Compound & Space group & Case & measured & Theory & Remark & Result \\
\hline
CsCl-type RhIn & Pm-3m & - & a = 3.2 Å (CsCl type (B2)) & r²SCAN & - & cell parameter a 3.210 Å \\
La$_{2}$RhSn$_{4}$(110) surface & Amm2 & 8.1 Å slab & - & r²SCAN & - & surface energy γ 0.97 J/m^2 \\
Cu$_{2}$O(100) surface & P4$_{3}$2$_{1}$2 & 3.7 Å slab & bulk Cu2O (Pn-3m): band gap 2.1 eV (298 K) & MGGAC & doubtful: a label or description may not fit the structure that was computed & calculated smallest direct gap 0.725 eV \\
Ca$_{6}$Mg$_{2}$O(111) surface & Fm-3m & 5.8 Å slab & - & r²SCAN & - & mean nearest-neighbor separation 2.686 Å; z$_{max}$ − z$_{min}$ of the slab's atomic positions 2.805 Å; minimum interatomic distance 2.454 Å \\
CsSnSe$_{3}$(100) surface & P-1 & 5.9 Å slab & - & HSE06 & - & electron affinity (EA) 2.93 eV \\
Sc$_{2}$BiSbS$_{4}$ & C2 & - & - & PET-OMAD-S (machine-learned potential) & - & enthalpy of formation -1.25 eV/atom \\
Pb$_{3}$SSe$_{2}$(010) surface & P2$_{1}$/m & 8.5 Å slab & - & WC & doubtful: it includes the strain energy of another functional's geometry & surface energy γ 0.40 J/m^2 \\
AgSbH6 & Fm-3m & - & - & HSE06 & - & calculated bandgap 0.00 eV \\
LaIn$_{3}$Bi$_{2}$(001) surface & C2/c & 4.6 Å slab & - & r²SCAN & - & electron affinity (EA) 4.09 eV \\
La$_{3}$Cu$_{2}$Sn$_{2}$(100) surface & Immm & 8.8 Å slab & - & HSE06 & - & magnetic moment 0.15 μB/atom \\
Sc5Co4Ga & P4/mmm & (101) surface, 9.2 Å film & - & PBEsol & - & work function Φ 3.70 eV \\
Fe$_{2}$Pt$_{5}$Ge & Pbam & - & - & r²SCAN & - & electronic DOS in a window of about ±0.4 eV centered on the Fermi energy 0.730 states/eV per atom; largest atomic spin magnetic moment 3.353 μB \\
Mg$_{4}$RhNi(100) surface & I422 & 12.4 Å slab & - & HSE06 & - & work function Φ 3.42 eV \\
NbRh & Pmma & Co$_{\mathrm{Rh}}$ defect (site 2 of 2), 1/12 substitution & - & r²SCAN & - & electronic DOS in a window of about ±0.4 eV centered on the Fermi energy 0.871 states/eV per atom \\
ScRu$_{2}$P$_{2}$(100) surface & I4/mmm & 6.0 Å slab & - & PBEsol & - & work function Φ 4.57 eV \\
CoNi$_{4}$Al$_{5}$(110) surface & C2/m & 7.6 Å slab & - & r2SCAN+rVV10 & - & calculated bandgap 0.00 eV \\
LaYRhCu & F-43m & (110) surface, 9.9 Å film & - & r²SCAN & - & work function Φ 2.74 eV \\
Mg$_{2}$AgF$_{5}$ & Cmcm & Cl$_{\mathrm{F}}$ defect (site 3 of 3), 1/30 substitution & - & LDA & doubtful: it includes the strain energy of another functional's geometry & substitutional energy 2.21 eV \\
HfSn$_{3}$S$_{3}$Se$_{5}$ & P3m1 & Se$_{\mathrm{Sn}}^{×}$ defect (site 3 of 3), 36-atom supercell, referenced to the pure elements & - & TM & doubtful: it includes the strain energy of another functional's geometry & ΔE$_{f}$ 2.21 eV \\
PbO$_{2}$ & Pnma & Pd$_{\mathrm{Pb}}$ defect, 1/8 substitution & - & PET-OMat-S (machine-learned potential) & - & substitutional energy 1.69 eV \\
ordered AgBr$_{0.5}$I$_{0.5}$ & P6$_{3}$mc & isolated sheet, layer count 2 & - & LDA & doubtful & valence band maximum below the vacuum level 6.24 eV \\
beta-Po(10-10) surface & - & 6.9 Å slab & - & N12-SX & - & electronic DOS in a window of about ±0.2 eV centered on the Fermi energy 0.283 states/eV per atom \\
Sr$_{2}$CaO$_{3}$ & P-3m1 & - & - & rigid-ion Morse (force field) & - & G$_{Hill}$ 48.00 GPa; polycrystalline Young's modulus (Hill) 121.9 GPa; elastic constant C$_{11}$ 147.0 GPa; elastic constant C$_{12}$ 50.33 GPa; elastic constant C$_{13}$ 66.01 GPa; elastic constant C$_{33}$ 135.4 GPa \\
LuSb5TeO12 & P1, #1 & - & - & HSE06+D3 & - & enthalpy of mixing ΔH$_{mix}$ from the R-3 end members Sb$_{6}$TeO$_{12}$ and Lu$_{6}$TeO$_{12}$ 31.18 meV per atom \\